DFT results

Compound	Space group	Theory	Calculated minimum direct gap minus fundamental gap with the modified Becke–Johnson potential [eV]
triclinic cadmium pyrophosphate (Cd2P2O7)	P-1	mBJ	0.31
CaHfN2	R-3m	mBJ	0.71
hexagonal gadolinium oxysulfide	-	mBJ	0.06
monoclinic Rb2KGdI6	C2	mBJ	0.05
trigonal Li3LaAs2	P-3m1	mBJ	0.33